{"compound": "orthorhombic ordered Si₀.₇₅Ge₀.₂₅O₂", "space_group": "Pmmm", "system": "+1.5% uniaxial deformation along [100]", "method": "PET-OMat-S (machine-learned potential)", "energy difference ΔE with respect to the unstrained lattice [meV atom⁻¹]": 2.911, "uniaxial stress (tension positive) [GPa]": 7.263}
{"compound": "ordered Hf₀.₄Zr₀.₆S₂", "system": "2D sheet, in-plane strain: -2.4%, biaxial", "method": "DFT (r2SCAN)", "energy difference ΔE with respect to the unstrained lattice [meV atom⁻¹]": 14.27, "average in-plane stress σ_2D (+ tensile, − compressive) [N/m]": -2.605}
{"compound": "tetragonal MgZn₂O₃", "space_group": "I4̄m2", "system": "under biaxial strain of -2.4% in the (001) plane", "method": "DFT (PBEsol)", "energy difference ΔE with respect to the unstrained lattice [meV atom⁻¹]": 4.543, "average in-plane normal stress (+ tensile, − compressive) [GPa]": -2.639}
{"compound": "rhombohedral AsI₃", "space_group": "R3̄", "system": "-0.8% uniaxial deformation along [11̄00]", "method": "rev-vdW-DF2", "energy difference ΔE with respect to the unstrained lattice [meV atom⁻¹]": 0.262, "uniaxial stress (tension positive) [GPa]": -0.257}
{"compound": "tetragonal ordered Hf₀.₂₅Zr₀.₇₅O₂", "space_group": "P4̄m2", "system": "under biaxial strain of -2.4% in the (001) plane", "method": "rSCAN", "energy difference ΔE with respect to the unstrained lattice [meV atom⁻¹]": 25.55, "average in-plane normal stress (+ tensile, − compressive) [GPa]": -15.38}
{"compound": "Si4GeC3", "space_group": "P-43m", "system": "+1% biaxial strain in the (001) plane", "method": "DFT (PBEsol)", "energy difference ΔE with respect to the unstrained lattice [meV atom⁻¹]": 1.966, "average in-plane normal stress (+ tensile, − compressive) [GPa]": 2.829}
{"compound": "hexagonal NbSSe", "space_group": "P6̄m2", "system": "-1.5% uniaxial deformation along [0001]", "method": "PBE+D3(BJ)", "energy difference ΔE with respect to the unstrained lattice [meV atom⁻¹]": 1.163, "uniaxial stress (tension positive) [GPa]": -1.159}
{"compound": "WMoO6", "space_group": "Cmm2", "system": "-3% uniaxial strain along [001]", "method": "PET-OMAD-S (machine-learned potential)", "energy difference ΔE with respect to the unstrained lattice [meV atom⁻¹]": 3.775, "uniaxial stress (tension positive) [GPa]": -2.502}
{"compound": "beta-V2N", "space_group": "P-31m", "system": "-0.5% uniaxial strain along [11-20]", "method": "PET-OMAD-S (machine-learned potential)", "energy difference ΔE with respect to the unstrained lattice [meV atom⁻¹]": 0.274, "uniaxial stress (tension positive) [GPa]": -1.646}
{"compound": "K2NiF4-type Ca₂SiO₄", "space_group": "I4/mmm", "system": "(110)-plane biaxial strain: +2%, cell clamped out of plane", "method": "DFT (r2SCAN)", "energy difference ΔE with respect to the unstrained lattice [meV atom⁻¹]": 10.33, "average in-plane normal stress (+ tensile, − compressive) [GPa]": 7.870}
{"compound": "matlockite-type BaFCl", "space_group": "P4/nmm", "system": "under biaxial strain of +1.6% in the (001) plane", "method": "PBE+D3(BJ)", "energy difference ΔE with respect to the unstrained lattice [meV atom⁻¹]": 2.220, "average in-plane normal stress (+ tensile, − compressive) [GPa]": 0.873}
{"compound": "orthorhombic SnGe₅", "space_group": "Imm2", "system": "(100)-plane biaxial strain: +2.4%, cell clamped out of plane", "method": "GFN1-xTB (tight binding)", "energy difference ΔE with respect to the unstrained lattice [meV atom⁻¹]": 13.99, "average in-plane normal stress (+ tensile, − compressive) [GPa]": 3.450}